Computed values

Task: estimate the vdW-DF2 result for a (001) film of TiC (about 11 Å thick).
Answer: electronic DOS in a window of about ±0.2 eV centered on the Fermi energy 0.162 states/eV per atom

Task: estimate the PBE result for the (10$\bar{1}$0) facet of 2H-AlN (thickness t = 10.8 Å) (remark: doubtful: it includes the strain energy of another functional's geometry).
Answer: surface energy 2.20 J/m^2